DFT results

TiS3, sheet by TASK => ionization energy 5.50 eV
Ge₈S₃Se₃Te₂ [Cm, No. 8], two-dimensional (2D) nanosheet, 1 ML by HISS (remark: doubtful) => ionization energy 5.07 eV
W₂MoS₄Te₂, neutral Te antisite on the S site (site 4 of 4) in a sheet, 27-atom simulation cell by DFT-LDA (remark: doubtful) => ionization energy 5.09 eV
Pb2SnSSe2 [Imm2], (100) surface, 8.5 Å film by vdW-DF => ionization energy 4.35 eV